First-principles data

Crystal & Space group & Functional & Result \\
\hline
Ag$_6$BaO$_4$ & Pnna & r2SCAN & elastic constant (C11) 70.5 GPa; elastic constant (C12) 47.9 GPa; elastic constant (C13) 53.7 GPa; elastic constant (C22) 79.3 GPa; elastic constant (C23) 50.6 GPa; elastic constant (C33) 79.4 GPa \\
Sr2MgCu3Sn4 & P-4m2 & r2SCAN & nearest neighbours (Cu–Sn) 2.59 Å; nearest neighbours (Mg–Sn) 2.79 Å; nearest neighbours (Sr–Sn) 3.44 Å \\